Simulation summary

Within PBEsol, a (110)-oriented surface of titanium palladium silicide TiPdSi [F-43m] (10.3 Å slab) is found to have an ionization energy of 4.21 eV.

Within LDA, the (11-20) IGZO surface [R3m] (6.6 Å slab) is found to have an electron affinity of 4.93 eV.

Within r2SCAN, a substitutional vanadium impurity at the W site (site 1 of 2) in gamma-tungsten trioxide (1 of 8 replaced) (remark: doubtful: the moment doesn't fit the electron count, so bands are partly filled on this k-mesh) is found to have a net spin moment of the cell of 0.554 μB and a largest spin moment on one atom of 0.103 μB.

A (11-20)-oriented surface of magnesium zirconium antimonide MgZrSb₂ [R-3m] (4.0 Å slab) was studied in PBEsol, where its electron affinity equals 4.22 eV.